Calculated properties

Formula & Symmetry & Case & Theory & Remark & Result & measured \\
\hline
In2SeS2 & P61, No. 169 & - & derived from HSE06, and from the study of doping limits (r2SCAN, against HSE06's band edges) & - & separation of the n-type and p-type Fermi-level pinning energies 1.91 eV & - \\
SnHgAg2SeS3 & Cm, No. 8 & (0 1 0) surface plane & DFT-r2SCAN & on (010), next to Hg and S & r2SCAN H2* dissociation barrier 0.89 eV; dissociative adsorption barrier of gas-phase H2 (r2SCAN) 0.826 eV; E_TS for H2 dissociation in r2SCAN 0.83 eV & - \\
WTe3O12 & P-1, No. 2 & (0 0 1) surface plane & the study of adsorption in HSE06 (starting from r2SCAN's structures) & - & ΔE_ads(OH) at the HSE06 level 1.92 eV & - \\
InCu2Hf2 & P42/mnm, No. 136 & - & r2SCAN+rVV10 & the magnetic order is undecided & net magnetic moment μ 0.08 μ_B/atom & - \\
BiAl2P & I-42d, No. 122 & (1 1 0) surface plane & DFT-r2SCAN & - & ionization potential 5.11 eV & - \\
potassium magnesium trichloride & Pnma, No. 62 & - & r2SCAN+rVV10 & - & theoretical density 2.41 g/cm3; energy relative to the most stable decomposition products -24 meV per atom; cohesive energy of the solid 3.63 eV atom⁻¹ & density = 2.34 g/cm³ (orthorhombic perovskite, single crystal, direct density measurement) \\
Ti2ZnAl3 & Cmmm & (100) surface & DFT-r2SCAN & - & surface energy per unit area 1.85 J/m2 & - \\
brownmillerite C2A & - & - & GW (G0W0 from r2SCAN) & - & theoretical energy band gap 6.43 eV & - \\